DFT results

| crystal | case | functional | remark | transition-state Si–H bond length for the bond being broken [angstrom] | absolute value of the transition-state imaginary frequency, frozen slab [cm⁻¹] | net charge on the adsorbate at the saddle point (Bader partitioning) [e] | zero-point energy contribution to the forward activation barrier [eV] |
|---|---|---|---|---|---|---|---|
| the reaction Si3H8* → SiH3SiH2SiH2* + H* on Si-terminated tetragonal MoSi2(112) precovered with 3.6 (Cp) per nm² | 1.65 nm² cell | rev-vdW-DF2 | the layer rearranges into a higher form than its reference, and a lower one may exist; the search may have missed a lower arrangement of the layer | 1.75 | 598 | -0.17 | -0.11 |
| SiHCH3* → SiCH3* + H* on Si/Ti-terminated Ti5Si3(0001) | - | rev-vdW-DF2 | the program warned about an electronic state; the barrier may be too low, as DFT didn't follow the whole path | 2.14 | 220 | -0.91 | -0.06 |